DFT results

Q: What does r²SCAN give for Pt6Si2Ge (space group P-6)?
A: The V/N is 15 Å^3/atom.

Q: What does LDA give for orthorhombic InGa2As3 (space group Imm2)?
A: The heat of formation is -0.3 eV per atom.

Task: estimate the GGA-PBE result for the point defect V(C)^0 in diamond (C) (54-atom supercell, referenced to the pure elements).
Answer: formation energy E_f 6.0 eV
Experiment gives C (graphite, P63/mmc) a vacancy formation energy of 7 eV (experimental estimate).

Q: What does r²SCAN give for a (11-20) slab of trigonal CoPdNi (space group P3m1) (thickness t = 7.8 Å)?
A: The net spin moment is 1.0 μB/atom.

Q: What does MACE-MPA-0 (machine-learned potential) give for the point defect V(O)^0 (next to 2 Hf and 2 Ti) in monoclinic HfTiO4 (space group Pc) (24-atom supercell, referenced to the pure elements) (remark: doubtful: a label or description may not fit the structure that was computed)?
A: The formation energy E_f is 5.5 eV.

Task: estimate the PET-OMAD-S (machine-learned potential) result for trigonal In2AsSb (space group P3m1).
Answer: single-crystal elastic constant C44 17.87 GPa, Voigt-Reuss-Hill Poisson ratio ν_VRH 0.307, polycrystalline P-wave velocity 3.566 km s⁻¹, transverse sound velocity v_t of the polycrystalline aggregate 1.880 km s⁻¹ and Debye temperature (elastic) 198.4 K

Q: What does LAK give for a (100) slab of tetragonal SrLaGaO4 (space group I4mm) (thickness t = 3.8 Å)?
A: The ionisation energy is 4.8 eV.

Q: What does r²SCAN give for the point defect Nb(Mo) in orthorhombic MoReS2Te2 (space group Imm2) (1 of 4 replaced)?
A: The substitutional energy is -0.5 eV.